Calculated properties

Crystal	Symmetry	System	Method	Remark	Result
Na<sub>2</sub>PbMnCl<sub>6</sub>	R3, #146	substitutional Sb impurity at the Mn site, 1 in 4	HSE06	doubtful: the run may have ended in a false, metastable or unconverged electronic or spin state	computed maximum gap around the Fermi energy 2.949 eV; computed gap between the highest occupied and lowest unoccupied levels 0.000 eV
Hf<sub>2</sub>Zn	I4/mmm, #139	-	r²SCAN	-	formation energy -0.20 eV atom⁻¹